| crystal | space group | system | functional | result |
|---|---|---|---|---|
| (1 0 0)-oriented CsCuBr3 surface | I4/mmm | 3.7 Å slab | DFT-LDA | work function 5.81 eV |
| Li6CuB4O10 | P1 | neutral lithium vacancy (site 6 of 6), 42 atoms/cell | r2SCAN0 | calculated gap between filled and empty levels 3.278 eV; net spin moment of the cell 1 μB; largest spin moment on one atom 0.755 μB |
| Nb3N | Pnma | hafnium atom occupying a niobium lattice site (14-fold site), 1 in every 24 substituted | DFT-LDA | density of states within about 0.4 eV of the Fermi level 0.570 states/eV per atom |
| (1 1 0)-oriented ScCoPdAl surface | F-43m | 8.7 Å slab | r2SCAN meta-GGA | calculated band gap 0.00 eV |